## surface reaction SiBr2CH3_ads → CH3_ads + SiBr2_ads on NbSi2(10-12), Si termination
harmonic transition-state theory on RPBE//rev-vdW-DF2 results
log10 of the forward rate constant in s⁻¹ at 200 °C: 1.5
log10 of the forward rate constant in s⁻¹ at 300 °C: 3.4
log10 of the forward rate constant in s⁻¹ at 400 °C: 4.7
log10 of the reverse reaction rate per site in s⁻¹ at unit coverages and 300 °C: 4.2

## SiO2(101) (α-cristobalite, single SiOH: 4.9 nm⁻²), C atom (in a molecule with no bond to the surface; bonded to H, 2 C and Co; one of 5 alike) of intact adsorbed CoCp(CO)2, adsorbed at an areal density of 0.61/nm²
r2SCAN ΔSCF on r2SCAN+rVV10 geometries results
remark: its lab check passed, but had no case like this
C 1s BE (vs. E_vac of the adsorbate-free surface, one-point calibration to experiment): 290.95 eV

## Si (silicon), bismuth substitutional adjacent to a carbon substitutional, charge +1, atom: Si with 1 C at 1.99 Å and 3 Si at 2.38 to 2.41 Å, 2.0 Å from the defect
HSE06 ΔSCF on r2SCAN geometries results
remark: such values missed their lab check; one k-point can split like atoms by about 0.3 eV; the frozen core may make Si's shifts 10 to 20% too large
Si 2p core-level shift relative to the perfect crystal: 0.91 eV

## Cu_Pd in a penta-PdSe2 single layer without substrate
r2SCAN+rVV10+SOC results
remark: such values missed their lab check
donor level (0/+1) above E_v: 0.12 eV
donor ionization energy (0/+1): 1.49 eV
Fermi-level position of the +1/0 charge-state transition, with the vacuum level as zero: -5.49 eV
acceptor ionization energy (-1/0): 1.67 eV
acceptor level (-1/0) below E_c: -0.07 eV
Fermi-level position of the 0/-1 charge-state transition, with the vacuum level as zero: -3.93 eV

## Cu (copper) [Fm-3m], impurity-diffusion jump of one iridium atom into a neighboring copper vacancy, jump vector (0, 0.5, 0.5) in fractional coordinates, jump length 2.53 Å
RPBE + a wind-force scattering model results
remark: the same calculation in r2SCAN missed its lab check
K (= Z*_w·ρ, j ∥ jump direction, negative along the electron flow): -503 uOhm cm

## a-In-Zn-O (cation ratio In:Zn = 1:1), O atom (bonded to 2 In and 1 Zn; 2.87 Å from the defect) at an O vacancy (charge 0; the missing O was bonded to 4 In; nearest metals In at 1.7 Å, In at 2.2 Å, In at 2.3 Å, In at 2.6 Å and Zn at 3.1 Å)
LAK on r2SCAN geometries results
remark: such values missed their lab check; a learned potential made the glass; includes a lasting rearrangement of the glass
¹⁷O C_Q: 4.49 MHz

## a-InGaZnO4 (6.9 OH/nm²), surface Ga atom (bonded to 4 O; 2.0 Å below the surface's top heavy atom; one of 2 alike)
HSE06 ΔSCF on r2SCAN+rVV10 geometries results
remark: its lab check passed, but had no case like this; one small patch, and a learned potential made the glass; the surface is metastable, as it has a lower form
Ga 2p3/2 relative binding energy (substrate line set to zero): 0.19 eV

## SiH3SiHSiH3 adsorbed on Si-terminated CoSi2(111)
r2SCAN+rVV10//rev-vdW-DF2 results
remark: the same calculation in rev-vdW-DF2 missed its lab check; a bond is so stretched that an adsorbate may be little more than its pieces; some starts fell apart, so it may be short-lived
formation energy relative to SiH4(g) and H2(g): -1.90 eV

## bare Ru(0001), reaction Hf(NMe2)4 → C8H23HfN4* + H* (by C-H scission; Hf(NMe2)4 = tetrakis(dimethylamido)hafnium) at a full inhibitor layer of ethanethiol (bound by EtSH → C2H5S* + ½ H2; 6.3 per nm²), 1.57 nm² cell, gas at 10 Pa
transition-state theory on r2SCAN+rVV10 results
remark: not checked against measurements; with estimated vibrations
Arrhenius activation energy of the reaction from the adsorbed state at 250 °C: 2.62 eV
log10(A / s⁻¹) for the reaction from the adsorbed state at 250 °C: 8.6
log10 of the surface reaction rate constant relative to the adsorbed state, k in s⁻¹, T = 250 °C: -16.7
log10 of the reactive uptake coefficient at 250 °C: -30.2

## W in place of one Ni atom 3.8 Å below the Si-terminated NiSi2(111) surface
rev-vdW-DF2 results
vertical position of W above the clean surface's outermost atoms: -3.76 Å
W displacement from the ideal lattice site: 0.05 Å
distance between W and the closest Si atom: 2.45 Å
atoms-in-molecules (AIM) charge of tungsten: -0.35 e
maximum host-atom displacement: 0.23 Å

## Mo(110) (clean surface), F atom (in C4F4; bonded to C, and to Mo of the surface; one of 2 alike) of reacted hexafluorobutadiene (split into C4F4 (on Mo) and 2 × F (on Mo)), adsorbed at an areal density of 0.89/nm²
r2SCAN on r2SCAN+rVV10 geometries results
remark: other products may be lower
Bader charge on F in the ground state: -0.64 e
F Bader charge (core-hole state, incl. hole charge): -0.01 e
number of electrons gained by the adsorbate on core-hole formation from Bader analysis, which overestimates the charge transfer: 0.64
difference between the highest and lowest initial-state F 1s shifts of like atoms: 0.15 eV

## Ru substituting for Ti at the (131) twin boundary in C54 TiSi2, one solute atom per 0.73 nm², with a the shortest axis and c the longest
DFT (PBEsol) results
remark: not checked against measurements
Rice-Wang change in cleavage work per impurity atom (negative when embrittling), impurity at its minimum-energy site on either cleaved surface: -0.60 eV